DFT results

Task: estimate the r2SCAN result for Sc3PdGa3Si2 (P-62m).
Answer: absorption of a small sphere in water (400 to 700 nm) 11 μm²/μm³ and absorption of a small sphere in water (700 to 1350 nm) 4.4 μm²/μm³